Simulation summary

According to r²SCAN, Cs$_3$Pb$_2$CuF$_9$ [C2/m] has an energy offset ΔE to the next same-spin valence band of 0.53 eV.

At the r2SCAN+rVV10 level, Tl$_3$U$_2$NpTe$_6$ [C2/m] shows an energy offset ΔE to the next same-spin valence band of 0.00 eV.

At the r2SCAN+rVV10 level, C6H6CuN2O4 [C2/c] shows an energy offset ΔE to the next same-spin valence band of 0.00 eV.

According to r2SCAN+rVV10, NaCmSe$_2$ [R-3m] has an energy offset ΔE to the next same-spin valence band of 0.00 eV.